Simulation summary

* ZrPtBa2O6 in Fm-3m, cubic, N replacing O (N_{O}), growth conditions giving the lowest defect formation energy: r2SCAN with HSE06 band edges formation energy with Fermi level at valence band top (charge +1) 2.61 eV, formation energy with Fermi level at valence band top (charge 0) 3.90 eV, formation energy with Fermi level at valence band top (charge -1) 5.61 eV
* rhombohedral Sb2Te3 in R-3m, Zr on Sb's site: HSE06 transition level above valence band (+1/0) 0.45 eV, transition level below conduction band (+1/0) 0.00 eV
* TaInSr2O6(31-1) slab in C2/m, monoclinic, O-terminated, with O and O beneath, from the bulk band edges: r²SCAN electron affinity 2.10 eV
* rutile rhodium dioxide(110) slab, O-terminated, with Rh2O2 beneath: r²SCAN surface energy 1.48 J/m2
* InGaAs2 in P-4m2, Sn migration by the interstitial mechanism, ordered zinc-blende, charge +2: HSE06 (remark: In r2SCAN a form with the displaced host atom further from the guest, or the host further rearranged, lies up to 0.1 eV below the lowest compact form) migration barrier (within the (0 0 1) plane) 0.94 eV
* CuAl0.5In0.5Se2 in I-42d, tetragonal, configurationally random alloy: r²SCAN mixing energy 6.4 meV/atom, interaction parameter 0.103 eV per shared site, density 5.27 g/cm³, volume above Vegard's law -0.1 %
* LiBeP in P4/nmm, Mg on Li's site: r2SCAN with HSE06 band edges transition level above valence band (+1/0) 1.75 eV, transition level below conduction band (+1/0) 0.02 eV
* ZnSrAsF(100) slab in P4/nmm, tetragonal, ZnSrAsF-terminated, with ZnSrAsF beneath, from the bulk band edges: HSE06 electron affinity 2.40 eV
* La4Zr3O12 in P-1, (031) surface, ending in La4Zr3O12 over La4Zr3O12, from the bulk band edges: r²SCAN electron affinity 0.93 eV
* ZnGeAsP in I212121, (110) surface, ending in ZnGeP2 over ZnGeAs2, from the bulk band edges: HSE06 electron affinity 3.82 eV
* P2S7 in P21/c, monoclinic, As replacing S (As_{S}), at (0.4, 0.74, 0.66) on a 4e lattice site: r2SCAN+rVV10 with HSE06 band edges zero phonon line (hole capture at charge -1) 1.91 eV, relaxation energy (hole capture at charge -1) 0.29 eV, mean phonon energy (hole capture at charge -1) 47 meV, classical barrier to nonradiative capture (hole capture at charge -1) 2.28 eV, emission peak if radiative (hole capture at charge -1) 1.62 eV, emission width at 300 K (hole capture at charge -1) 0.32 eV
* bixbyite scandia, migration of the Ge_{Sc}–V_{Sc} pair, charge state -2: HSE06 migration barrier (in all three dimensions) 2.39 eV, top of the highest hop in which the guest moves 2.26 eV